An O atom (bonded to 2 In, 1 Ga and 1 Zn; 3.42 Å from the defect) at an O vacancy (charge 0; the missing O was bonded to 1 Ga and 2 Zn; nearest metals Ga at 1.4 Å, Zn at 1.8 Å, Zn at 1.9 Å, Ga at 2.9 Å and Ga at 3.0 Å) in InGaZnO4 (amorphous, quench rate = 3 K/ps) was studied in HSE06 on r2SCAN geometries (remark: such values missed their lab check; a learned potential made the glass), where its ¹⁷O quadrupolar coupling constant C_Q equals 1.57 MHz.

Within HSE06 + Boltzmann transport with a constant mean free path, LaAu (Cmcm) (r2SCAN structure, axes a < c < b) (remark: the same calculation in r2SCAN missed its lab check; the mean Hall coefficient's sign depends on the scattering that is assumed) is found to have an apparent charge-carrier density from the modulus of the mean Hall constant at 295 K of 18.2 ×10²² cm⁻³ and a 295 K Hall mobility per nm of MFP of 0.193 cm2/V·s.

Within r2SCAN+rVV10, Hf0.5Zr0.5O2 (polar orthorhombic Pca2₁) doped with Al on 6.25% of the cation sublattice and charge-balanced by vacancies on 1.56% of O sites (ε_biax = 0%, (111) film, one Hf15Zr15Al2O63 SQS, monodomain, axes: 1 long, 3 along P (P = 0 in fluorite)) (remark: not checked against measurements) is found to have an elastic constant C11 of 327 GPa, an elastic constant C22 of 392 GPa, an elastic constant C33 of 397 GPa, an elastic constant C23 of 132 GPa, an elastic constant C13 of 99 GPa and an elastic constant C12 of 128 GPa.

Within HISS, O interstitial in amorphous In-Ga-Zn-O (In:Ga:Zn = 3:1:1) (at a site where it rests at charge 0 as a peroxide ion, with O bonded to Ga at 1.89 Å, In at 2.23 Å, and O bonded to Zn at 2.03 Å, In at 2.24 Å, Fermi level at the conduction band minimum, against ½O2) (remark: a learned potential made the glass; not checked against measurements, and a related check on crystals missed; one site in one model) is found to have an E_form, charge state 0 of 0.35 eV and an E_form, charge state -2 of -1.13 eV.

ZrO2 (polar orthorhombic Pca2₁) doped with Sr on 3.12% of the cation sublattice and charge-balanced by vacancies on 1.56% of O sites (0% biaxial strain relative to the polar phase's (111) plane, lowest-energy orientation for this phase, one Zr31SrO63 SQS cell) was studied in r²SCAN (remark: not checked against measurements), where its calculated band gap (counting any defect levels) equals 4.00 eV.

Within r2SCAN+rVV10, butylphosphonic acid adsorbed on a-Al2O3 with an OH site density of 7.2 sites/nm² (simulation cell cross-section 1.11 nm²) (remark: one patch of a glass that a learned potential made; the slab has a lower form) is found to have a supercell dipole moment change due to adsorption, positive when the positive end points to the vacuum of 0.33 e Å, a shift in the adsorption energy due to zero-point vibrations of 0.07 eV and a harmonic-limit adsorption entropy at 250 °C, 1 bar of -270 J/(mol K).

Within ωB97M-V/SMD//B3LYP-D4, the second transition state (TS2) in the mechanism by which H2SO4 cleaves the Si–O bond of Si(OSiH3)2(OH)-OSiH3 (a cluster representing SiO2) in water (3 further explicit waters, etchant at 1 mol/L, its parts already together, associative path; at this point: Si-O breaks) is found to have a Si(central)–O(leaving) Wiberg index of 0.18, a central Si atomic charge (IAO) of 1.90 e and an IAO partial charge of the leaving oxygen atom of -0.86 e.

Within r2SCAN ΔSCF on r2SCAN+rVV10 geometries, a C atom (bonded to 3 H and C; C-C 1.53 Å) of intact adsorbed ZnEt2 on bare Mo(110) (coverage 0.89 per nm²) (remark: not checked against measurements; at best metastable, as a reacted form is lower) is found to have an initial-state part of the C 1s shift (relative to C bonded to 3 H and C in gaseous ZnEt2, after adding the adsorbate-free surface's work function) of 0.57 eV.

Within rev-vdW-DF2, an adlayer of dmbd on Ru/Si-terminated CsCl-type RuSi(110) (0.97 nm² cell, dmbd: 2,3-dimethylbutadiene) (remark: not checked against measurements; a forced packing, past saturation) is found to have a mean adsorption energy per adsorbate at 4.1 per nm² (negative values mean binding) of -0.21 eV.

the gas-phase reaction Pb(NMe2)4 → Pb(NMe2)3 + NMe2 was studied in ωB97M-V//PBE0-D3(BJ) (remark: not checked against measurements), where its reaction enthalpy for bond cleavage at 298 K equals 103.7 kJ mol⁻¹, its Gibbs free energy change of the reaction at 298 K and 1 bar equals 42 kJ mol⁻¹, its Gibbs free energy change of the reaction at 500 K and 1 bar equals -3 kJ mol⁻¹ and its Gibbs free energy change of the reaction at 700 K and 1 bar equals -48 kJ mol⁻¹.

Within r²SCAN, ThCr2Si2-type Ir2YSi2 (cell and coordinates from the r²SCAN meta-GGA) is found to have an a-axis ρ₀λ figure of merit in the constant-mean-free-path approximation of 21.1 ×10⁻¹⁶ Ω m², a product of bulk resistivity and electron mean free path for current along c, with constant mean free path of 12.0 ×10⁻¹⁶ Ω m² and a ρ·λ (constant-MFP model, with ρ taken as 3/Tr σ) of 16.9 ×10⁻¹⁶ Ω m².

Within r2SCAN+rVV10, an anatase TiO2 supercell of 16 formula units with 1 Ti replaced by Mg and 1 O vacancy (lowest-energy config. found, stress σ = 0) (remark: this method missed its lab check; these methods wrongly put other TiO2 phases below rutile) is found to have a ΔE vs. rutile of 13.4 meV per formula unit.

Within r2SCAN with semicore states, an O atom (bonded to 2 Ga and 1 Zn at 1.83 to 1.93 Å) in amorphous multicomponent oxide with In, Ga and Zn cations in a mole ratio of 1:1:2 (defect-free, melt-quenched sample 5) (remark: such values missed their lab check; a learned potential made the glass) is found to have a ¹⁷O quadrupolar coupling constant C_Q of 4.75 MHz.

Within rev-vdW-DF2//r2SCAN+rVV10, the reaction Mo(CO)6 → MoC6O6(NH2)* (in which the surface's Si-N bond parts, with what it took from the surface in brackets) at a full inhibitor layer of butanoic acid (bound by nPrCOOH + NH2* → C4H7O2* + NH3; 4.3 per nm²) on amorphous Si3N4 with surface densities of 4.3 NH2 and 4.3 NH per nm² (simulation cell cross-section 1.16 nm²) (remark: not checked against measurements; an unconfirmed saddle; its edge-sharing tetrahedra may be unusually reactive; one patch of a glass that a learned potential made; the slab has a lower form) is found to have a ΔE‡ relative to the separated reactants of 2.01 eV, an activation energy from the adsorbed state of 2.40 eV and an E_TS(inhibited) − E_TS(uninhibited), each at its best site of 0.97 eV.

Within r2SCAN+rVV10, a Si atom (bonded to 3 C and Cl) of gaseous chlorotrimethylsilane (SiMe3Cl) (single molecule in vacuum) is found to have a d(Si–C) of 1.86 Å and a d(Si–Cl) of 2.08 Å.

A C atom (in C5H7O2; bonded to H and 2 C) of reacted acetylacetone (enol) (split into C5H7O2 (on Si) and H (on O)) on surface of dried amorphous SiO2, with exposed Si atoms under strain and 1.4 free OH per square nanometre (adsorbed at a surface density of 0.69 × 10¹⁴ per cm²) was studied in PBEsol ΔSCF on r2SCAN+rVV10 geometries (remark: its lab check passed, but had no case like this; one small patch, and a learned potential made the glass; the surface is metastable, as it has a lower form; other products may be lower), where its C 1s core-electron binding energy (CEBE) from the adsorbate-free substrate's vacuum level on a scale anchored to one measured line equals 290.97 eV.

an isolated Cu adatom on Ir(111) covered with 0.25 ML of S was studied in r2SCAN+rVV10 (remark: this method missed its lab check on metal adatoms; the added element's arrangement is assumed), where its E_b of the adatom relative to the free atom (negative = bound) equals -3.320 eV.

Within r2SCAN-D4/SMD//B3LYP-D4, the rupture of the Si–N linkage upon HF2⁻ attack on Si(NH2)3–NHSiF3 (a molecular model of silicon nitride) in aqueous media (associative pathway, 3 additional explicit waters, etchant concentration 1 mol/L) (remark: this method missed its lab check; the change with temperature is unreliable; probably overstates the barrier, as another protonated group would leave first; ωB97M-V's Si-N barriers are far below those from measured etch rates) is found to have a log10 of the reaction rate per bond in 1/s from the Eyring equation at 80 °C with 1 M etchant of 1.9.

near-interface V_O in a SiO2/Si3N4 stack (4.1 Å from interface 2 in a-SiO2, coordinated by 2 Si, E_F at the a-Si3N4 VBM, chemical potential referenced to O2 molecules) was studied in r²SCAN (remark: one site in one model; not converged with the cell's size; not checked against measurements), where its E_form(q = +2) equals 4.57 eV and its E_form(q = -1) equals 7.80 eV.

Within rev-vdW-DF2//PBE0-D3(BJ), the gas-phase reaction Ir(acac)(CO)2 → Ir(CO)2 + acac (acac: acetylacetonate) (remark: not checked against measurements; spin-orbit coupling is treated only roughly) is found to have a reaction enthalpy at 298 K of 447.6 kJ mol⁻¹.

defect-free O site near the all-amorphous interface of Al2O3 on InGaZnO4 (5.1 Å into the amorphous Al2O3 from interface 2, total charge +1, reaction: O-H → H on another O, sought towards the channel's middle) was studied in r2SCAN + harmonic transition-state theory (remark: one path at one site in one model; only H's modes are counted, with one too many at the saddle; no tunnelling; not checked against measurements), where its k_H/k_D for the reverse reaction at 125 °C equals 2.2 and its k_H/k_D for the reverse reaction at 400 °C equals 1.6.

MoCl5 adsorbed on a full inhibitor layer of acetic acid (bound by AcOH + OH* → C2H3O2* + H2O; 3.8 per nm²), less one molecule per cell, on disordered RuO2 on Ru(0001) with an OH density of 3.8 nm⁻² (ruthenium native-oxide model) (simulation cell cross-section 1.57 nm²) was studied in r2SCAN+rVV10 (remark: one patch of a glass that a learned potential made; the reference layer relaxed to a lower form), where its nearest-neighbour distance from the molecule's Cl to surface H equals 2.00 Å, its nearest-neighbour distance from the molecule's Cl to surface Ru equals 2.40 Å, its nearest-neighbour distance from the molecule's Mo to surface O equals 1.90 Å, its precursor Mo height relative to the top of the undisturbed layer (highest heavy atom) equals -1.3 Å and its net molecular charge in the adsorbed state (Bader partitioning) equals -0.36 e.

Within r2SCAN-D4//PBE0-D3(BJ), the gas-phase reaction Ti(NMe2)3(OEt) → Ti(NMe2)3(OH) + C2H4 (remark: not checked against measurements) is found to have a ΔH‡ (298 K), one step of 253.9 kJ mol⁻¹.

Within transition-state theory on r2SCAN+rVV10, the reaction Hf(NMe2)4 → Hf(NMe2)3* + NMe2* (Hf(NMe2)4 = tetrakis(dimethylamido)hafnium) at a full inhibitor layer of 1-hexyne (bound by BuCCH → C6H9* + ½ H2; 6.3 per nm²), less one molecule per cell, on clean Ru(0001) surface (in-plane cell area 1.57 nm², pressure of the gas 10 Pa) (remark: not checked against measurements; from a constrained structure, not a true saddle; the final products' energy is unknown; with estimated vibrations) is found to have a log10 of the net rate per site in s⁻¹ at 150 °C, ignoring competing reactions of -68.7, a log10 of the net rate per site in s⁻¹ at 250 °C, ignoring competing reactions of -56.8 and a log10 of the net rate per site in s⁻¹ at 350 °C, ignoring competing reactions of -48.8.

Within RPBE on rev-vdW-DF2 geometries, Cr/1H-NbS2 monolayer with one upper-face S monovacancy (one Cr atom, no substrate) (remark: the same calculation in r2SCAN+rVV10 missed its lab check) is found to have a binding energy at the global-minimum site with respect to the free atom, positive if bound of 2.91 eV, an E_TS (through-sheet penetration, free atom = 0) of -0.96 eV, a relative energy of the deepest site (zero: adatom on pristine sheet) of 0.37 eV and an E_TS for penetration vs. adatom on the pristine sheet of 2.31 eV.

wz-GaN with a cation-site Er concentration of 41.7% (cell and ions relaxed to zero stress, one Ga28Er20N48 SQS cell, single ferroelectric domain) was studied in GGA-PBEsol (remark: the same calculation in r2SCAN+rVV10 missed its lab check), where its piezoelectric strain coefficient d33 equals 22.5 pm/V, its piezoelectric strain coefficient d31 equals -9.4 pm/V, its piezoelectric strain coefficient d15 equals -5.2 pm/V and its effective piezoelectric coefficient d33,f of a clamped film along c equals 10.50 pm/V.

Within r²SCAN, Mg_Ru at the Σ5 (310)[001] STGB of CsCl-type RuAl (replacing ruthenium 3.2 Å from the grain-boundary plane, one solute atom for every 0.84 nm²) (remark: not checked against measurements) is found to have a ΔE_seg from a substitutional site in bulk RuAl (negative = attractive) of 0.09 eV.

The reaction SiH3Cl(g) → SiH2Cl* + H* (dissociative adsorption) at two bonded surface atoms (bare Ge and bare Ge) on H/Ge(110) surface, H-covered everywhere but the reaction site (periodic surface cell, 1.36 nm²) was studied in r2SCAN+rVV10 (remark: not checked against measurements), where its E_ads before reaction (negative = bound) equals -0.36 eV and its energy of reaction, from isolated reactants to product equals -1.69 eV.

Within LC-ωPBE-D3(BJ)/SMD//B3LYP-D4, the H3O⁺-assisted cleavage of the Si–N bond of Si(NH2)3-NH2 (a Si3N4 model cluster) by HF in water (3 additional explicit water molecules, 1 M preassociated etchant, associative pathway) (remark: this method missed its lab check) is found to have a Gibbs free energy of the third intermediate (adduct) relative to the separated reactants at 25 °C of -124.1 kJ mol⁻¹, a Gibbs free energy of the fourth intermediate (adduct) relative to the separated reactants at 25 °C of -116.3 kJ mol⁻¹, a free energy of the fourth transition state (forming the Si–F bond) with respect to the isolated reactants at 25 °C of -90.8 kJ mol⁻¹, a ΔG of the fifth intermediate (adduct) vs. separated reactants at 25 °C of -164.0 kJ mol⁻¹, a ΔG(isolated reactants → adduct IM6) at 25 °C of -165.3 kJ mol⁻¹ and a G_rel of the 5th TS (Si-N bond scission, T = 25 °C, referenced to separated reactants) of -130.7 kJ mol⁻¹.

the C(CCH)CCHCHCH ring adsorbed on Rh(211) was studied in rev-vdW-DF2, where its minimum bond length from adsorbed-species carbon to surface rhodium equals 1.98 Å and its longest C–C bond in the adsorbed species equals 1.47 Å.

An O atom (bonded to 3 Ga and 1 Zn; 3.63 Å from the defect) at interstitial H (charge +1; as a hydroxyl; nearest metals Zn at 2.2 Å, Zn at 2.4 Å, Zn at 2.5 Å, Ga at 2.7 Å and Zn at 2.9 Å) in amorphous GaZnO_x (Ga/Zn = 2/1) was studied in r²SCAN (remark: such values missed their lab check; a learned potential made the glass), where its ¹⁷O quadrupolar coupling constant C_Q equals -3.37 MHz and its EFG asymmetry parameter η equals 0.75.

Within PBEsol ΔSCF on r2SCAN geometries, a Rh_In center in c-indium sesquioxide (charge 0, on the In site with 6 O at 2.18 Å, atom: In with 6 O at 2.14 to 2.22 Å, 3.3 Å from the defect) (remark: such values missed their lab check, which had only other elements) is found to have an In 3d XPS chemical shift vs. the equivalent site in the defect-free crystal of -0.11 eV and an In 3d core-level shift with respect to the site-averaged pristine bulk value of -0.10 eV.